First-principles data

* ZnIn2GeO6 [R3]: hybrid DFT (HSE06) calculated band-gap energy 3.2 eV
* tetragonal Ga$_{3}$BP$_{4}$ [P-4m2], ε$_{biax}$ = +2.25% in the (001) plane, all other strains zero: DFT (r2SCAN) calculated band-gap energy 1.0 eV
* monoclinic In$_{3}$GaN$_{2}$Sb$_{2}$ [C2/m]: DFT (PBEsol) calculated band-gap energy 0.0 eV
* CoPtSi4 [P4/mmm], at 3 GPa: HISS+SOC calculated band-gap energy 0.0 eV
* rhombohedral CaLaTi$_{2}$O$_{6}$ [R32]: HSE12s+SOC calculated band-gap energy 0.0 eV
* triclinic ZnGeO$_{3}$ [P-1]: BEEF-vdW calculated band-gap energy 2.1 eV
* SbTe2 [C2/m], on the lattice of AsTe2: hybrid DFT (HSE06) calculated band-gap energy 0.0 eV
* tetragonal BeCuAgSnTe$_{4}$ [I-4]: HISS+SOC calculated band-gap energy 0.9 eV
* rhombohedral ScCuTe$_{2}$ [R3m]: r²SCAN0 (remark: doubtful: the step to a band edge, which was taken from another method's bands, may not hold here) calculated band-gap energy 1.5 eV
* orthorhombic InAl$_{3}$AsP$_{3}$ [Amm2]: DFT (PBEsol) calculated band-gap energy 0.8 eV
* hexagonal WNiP [P-62m]: hybrid DFT (HSE06) calculated band-gap energy 0.0 eV
* rhombohedral ZnAlBiTe [R3m], lattice parameters set to ZnAlSbTe values: DFT (r2SCAN) calculated band-gap energy 1.0 eV
* TiSnS2Te2 [C2]: B3LYP calculated band-gap energy 2.1 eV
* Ag2ScBO4 [I-4], on the lattice of Ag2AlBO4: vdW-DF3-opt2 calculated band-gap energy 0.8 eV
* tetragonal BeZnS$_{2}$ [P-4m2], (001) in-plane biaxial strain of +3%: rSCAN calculated band-gap energy 3.6 eV
* cubic HfOs$_{4}$Pt [F-43m]: hybrid DFT (HSE06) calculated band-gap energy 0.0 eV
* tetragonal Zr$_{8}$Pt$_{2}$AgAu [I4/mmm], (100) in-plane biaxial strain of -2.4%: DFT (PBEsol) calculated band-gap energy 0.0 eV
* monoclinic CaYAgS$_{3}$ [C2/m]: rev-vdW-DF2 calculated band-gap energy 0.7 eV
* rhombohedral InGa$_{4}$As$_{2}$Sb$_{3}$ [R3m], ε = +1.5% along [0001], all other strain components zero: MS-PBEl calculated band-gap energy 0.0 eV
* monoclinic Y$_{2}$In$_{2}$Se [C2/m]: DFT (LDA) calculated band-gap energy 0.0 eV
* tetragonal Sr$_{2}$TeH$_{2}$ [I4/mmm]: DFT (PBEsol) calculated band-gap energy 1.6 eV
* orthorhombic Zr$_{3}$SiSe [Cmcm]: DFT (r2SCAN) calculated band-gap energy 0.0 eV
* tetragonal BGe$_{2}$P [I-42d]: hybrid DFT (HSE06) calculated band-gap energy 1.0 eV
* tetragonal K$_{2}$Na$_{2}$Cd$_{4}$Bi$_{3}$As [I4mm]: hybrid DFT (HSE06) calculated band-gap energy 0.0 eV